Sr₃SnTe₄ (strontium tin telluride) [Cmmm], (021)-oriented surface
functional: r²SCAN
ionisation energy: 4.62 eV

Ca₃Sc₄O₉ (calcium scandium oxide) [C2/m]
functional: HSE
E_form: -3.44 eV/atom

W₂P (tungsten phosphide) [P4/nmm]
functional: LDA
volume per atom: 14.2 A^3/atom

Y₃ScO₆ (yttrium scandium oxide) [R3]
functional: r²SCAN
magnetization M: 0.00 μ_B/atom

EuGa₁₄SiAs₁₆ [I4̄2m]
functional: r²SCAN
computed bandgap: 0.00 eV

AlNbN2 [P63mc]
functional: HSE
computed bandgap: 1.20 eV

MnReAsO7 [P-3]
functional: r2SCAN+U+rVV10
volumetric mass density: 5.62 g cm⁻³
decomposition energy (negative if stable): 32 meV atom⁻¹

GdAg₈Hg₁₆B₇Se₃₂ [P4̄]
functional: r2SCAN+rVV10
remark: the magnetic order is undecided
magnetization M: 0.11 μ_B/atom

Ti4ON [I41md]
functional: r2SCAN+rVV10
volumetric mass density: 5.04 g cm⁻³
decomposition energy (negative if stable): 23 meV atom⁻¹
E_coh: 6.30 eV/atom
density of states at the Fermi level: 0.44 per eV per atom

CuAl₂Se₄ (copper aluminum selenide) [I4̄2m]
functional: r²SCAN
volumetric mass density: 4.40 g cm⁻³
decomposition energy (negative if stable): 40 meV atom⁻¹
E_coh: 3.78 eV/atom
density of states at the Fermi level: 0.59 per eV per atom

LiPt₂Al intermetallic [I4/mmm]
functional: r2SCAN+rVV10
E_form: -0.98 eV/atom

Mg₄Ti₃N₆ (magnesium titanium nitride) [R3̄m]
functional: r²SCAN
E_form: -1.43 eV/atom

β-NaFeO2-type LISe
functional: HSE
computed direct band gap: 2.66 eV
computed fundamental gap including spin–orbit effects: 2.52 eV
expt.: band gap = 2.86 eV, band gap = 2.83 eV (298 K)

Zr4MoGe3 [I4/mcm], (001) surface
functional: LDA
surface energy γ: 2.08 J/m2

SnTa₄O₁₁ (tin tantalum oxide) [P6₃22]
functional: r²SCAN
volumetric mass density: 8.08 g cm⁻³
decomposition energy (negative if stable): 17 meV atom⁻¹
E_coh: 7.02 eV/atom

Y2Si3O9 [P63/mcm]
functional: HSE06 with spin-orbit coupling where it matters, at 300 K
n-type DOS effective mass m_d* at the HSE06 level: 0.57 m_0